Simulation summary

Calculations on gaseous OBr2⁺ (doublet, cation of: oxygen dibromide) with ωB97X-D3(BJ) yield a central atom–ligand distance d(O–Br) of 1.765 angstrom and a bromine–oxygen–bromine angle of 120 deg.